Simulation summary

Calculations on the cubic Fe3O4(100)/tetragonal ThOS(001) interface with r2SCAN+rVV10 yield a d_min (film–substrate) of 2.28 Å and a dipole potential step across the interface of -1.34 eV.

With r2SCAN+rVV10, we obtain for 1L α-In2Se3 (octahedral In down) on a TaN(110) electrode (remark: the sheet didn't stay whole) an ideal work of separation (unrelaxed) of 4.14 J/m², an interface distance d of 2.34 Å, a contact work function of 4.32 eV and an E_vac(with sheet) − E_vac(without sheet) of -0.136 eV.

With r2SCAN+rVV10, we obtain for the cubic SrHg(110)/cubic RhSi(110) interface an interfacial work of separation of 1.98 J/m², a d_min (film–substrate) of 2.80 Å and an interfacial contact potential of -2.14 eV.

With G₀W₀@r2SCAN, before the exciton, we obtain for Y3InO6 in No. 206 a theoretical fundamental gap from G0W0 without electron–hole interaction of 4.49 eV.